Computed values

Calculations on AlN(10-10), with one OH on each top Al and one H on each top N, after adsorbing 2.2 HF per nm² (simulation cell with a 0.93 nm² cross-section parallel to the surface) with r2SCAN+rVV10 (remark: a rebuilt layer, which a real surface needn't reach; the starting surface has a lower form) yield a mean QTAIM (Bader) atomic charge of added H bonded to 1 N of 0.40 e and a d_H-N (avg.), added H bound to 1 N of 1.016 Å.